Calculated properties

At the PBE0-D3(BJ) level, the gas-phase reaction Pt(CO)3(PH3) → Pt(CO)2(PH3) + CO shows a Pt-C bond length to the leaving ligand in the reactant of 1.932 Å, a summed Wiberg-Mayer bond order to the departing ligand of 0.74, a relaxed force constant of the bond that breaks of 241 N/m, a total Bader charge of the departing ligand in the reactant complex of -0.13 e and a ΔE_elec for dissociation into unrelaxed fragments of 175 kJ mol⁻¹. At the PBE0-D3(BJ) level, the gas-phase reaction PtMe2(cod) → PtMe(cod) + Me (cod: 1,5-cyclooctadiene) shows a Pt-C bond length to the leaving ligand in the reactant of 2.052 Å, a summed Wiberg-Mayer bond order to the departing ligand of 0.70, a relaxed force constant of the bond that breaks of 246 N/m, a total Bader charge of the departing ligand in the reactant complex of -0.25 e and a ΔE_elec for dissociation into unrelaxed fragments of 350 kJ mol⁻¹. At the PBE0-D3(BJ) level, the gas-phase reaction Pt(vtms)(CO)3 → Pt(vtms)(CO)2 + CO (vtms: vinyltrimethylsilane) shows a Pt-C bond length to the leaving ligand in the reactant of 1.937 Å, a summed Wiberg-Mayer bond order to the departing ligand of 0.74, a relaxed force constant of the bond that breaks of 214 N/m, a total Bader charge of the departing ligand in the reactant complex of -0.13 e and a ΔE_elec for dissociation into unrelaxed fragments of 159 kJ mol⁻¹. According to PBE0-D3(BJ), the gas-phase reaction Pt(CO)3(PEt3) → Pt(CO)2(PEt3) + CO has a Pt-C bond length to the leaving ligand in the reactant of 1.924 Å, a summed Wiberg-Mayer bond order to the departing ligand of 0.76, a relaxed force constant of the bond that breaks of 255 N/m, a total Bader charge of the departing ligand in the reactant complex of -0.16 e and a ΔE_elec for dissociation into unrelaxed fragments of 186 kJ mol⁻¹.